DFT results

Crystal  Space group  Theory  Mean distance from Tl to its 12 nearest neighbours [Å]
orthorhombic In2 Mn3 Ti6 Tl1  Cmmm, no. 65  r2SCAN meta-GGA  3.005